Computed values

Q: What does r²SCAN0 give for BeAl15Hf7VO40 (P1)?
A: The ρ_calc is 5.61 g/cm^3.

Task: estimate the r2SCAN meta-GGA result for Zr8GeSi7 (Cm).
Answer: mean energy for a set of vacant lattice sites 2.31 eV

Q: What does r2SCAN meta-GGA give for the Mn-Fe-Co-Pd compound Mn2Fe3Co4Pd9 (P4/mmm)?
A: The compression modulus is 178 GPa.

Task: estimate the r2SCAN meta-GGA result for K2SnO3 (potassium tin oxide) (Pnma).
Answer: E_form -1.78 eV/atom

Task: estimate the r²SCAN+U result for Y11GaW12O48 (yttrium gallium tungsten oxide) (Cm).
Answer: calculated electronic band gap 1.92 eV

Q: What does r²SCAN+rVV10 give for Cs3SeS4 (P-1)?
A: The mean atomic volume is 33.8 Å^3/atom.

Task: estimate the r2SCAN meta-GGA result for Sr4Zn3Al3Si17 (strontium zinc aluminum silicide) (R3c).
Answer: net magnetization 0.00 μB per atom

Q: What does an optimally tuned hybrid with spin-orbit coupling give for KWO3F (P2_1/m)?
A: The calculated electronic band gap is 6.62 eV.